CaZn4Te5 (I-4m2) by DFT (r2SCAN) => ρ 4.993 g/cm^3, average nearest-neighbour interatomic distance 2.698 angstrom, a-axis length 4.400 angstrom, cell length c 32.29 angstrom, ⟨d$_{NN}$⟩ (Te site, 4-fold coordination) 2.735 angstrom
Ba2Au (P-3m1) by PET-OMAD-S (machine-learned potential) (remark: without LO-TO splitting) => highest optical phonon frequency at Γ 118 cm^-1
Al1 Au1 (Pnma, No. 62) by hybrid DFT (HSE06) => electronic density of states near the Fermi level (within about 0.2 eV) 0.203 states/eV per atom
BaSr3Ni4Si4 (I4mm), +0.75% biaxial strain in the (100) plane by DFT (PBEsol) => softest optical mode frequency at q = 0 (negative if unstable) 72.73 cm^-1
HfZr2N4 (Cm) by SevenNet-l3i5 (machine-learned potential) => formation enthalpy -1.60 eV per atom
Cu1 Fe1 In1 Ti1 (F$\bar{4}$3m, No. 216) by PET-OMat-S (machine-learned potential) (remark: not the ground state) => atomic volume 15.1 Å3/atom
Ca1 Cu1 Sc1 Te3 (P2$_{1}$/m, No. 11) by DFT (PBEsol) => softest optical mode frequency at q = 0 (negative if unstable) 37.40 cm^-1
In1 La1 Y2 (P4/mmm, No. 123) by hybrid DFT (HSE06) => calculated band gap 0.00 eV
Ag2Na3H5 (C2/m), on the lattice of K2Na3H5 by hybrid DFT (HSE06) => calculated band gap 2.24 eV
Al3 Au1 Sc2 (Pmm2, No. 25) by DFT (PBEsol) (remark: without LO-TO splitting) => highest optical phonon frequency at Γ 384 cm^-1
La3 S6 Y1 (P3m1, No. 156), (11$\bar{2}$0) biaxial strain, ε$_{∥}$ = -1.5%, ε$_{⊥}$ = 0 by DFT (PBEsol) => strain-induced change in total energy 4.904 meV per atom, avg. in-plane stress (+ = tension) -2.189 GPa
Al3 As1 P2 (Imm2, No. 44), under biaxial strain of +1% in the (100) plane by DFT (r2SCAN) => calculated direct band gap 1.867 eV